First-principles data

rhombohedral Ca4N2BrI in R-3m by r²SCAN+SOC => formation enthalpy -1.55 eV/atom
hexagonal Mg2PtSn in P6_3/mmc by SevenNet-0 (machine-learned potential) => formation enthalpy -0.57 eV/atom
Ta5Ti3C4 in Cm by GGA-PBEsol => formation enthalpy -0.66 eV/atom
tetragonal LiAlSiSe4 in I-4 by r²SCAN+D3(BJ)+SOC => formation enthalpy -0.92 eV/atom
rhombohedral Sc5N4 in R-3m by r²SCAN+D3(BJ) => formation enthalpy -2.03 eV/atom
Hf3S3SeTe2 in P31m by vdW-DF3-opt2 => formation enthalpy -1.36 eV/atom
KNaLiVSe4 in I-4 by PET-MAD-S 1.6+D3(BJ) (machine-learned potential) => formation enthalpy -1.14 eV/atom
orthorhombic K2Na2MgZn3P4 in Fmm2 by AM05 => formation enthalpy -0.43 eV/atom
orthorhombic Ca6Ni3PdRh2 in Immm by DFT-LDA => formation enthalpy -0.15 eV/atom
tetragonal Mg4SiSn in P4/mmm by DFT-LDA => formation enthalpy -0.12 eV/atom
RbCaIrH6 in F-43m by MACE-MPA-0 (machine-learned potential) => formation enthalpy -0.50 eV/atom
cubic Cu2Ag in Fd-3m by AM05+SOC (remark: doubtful: it includes the strain energy of another functional's geometry) => formation enthalpy 0.07 eV/atom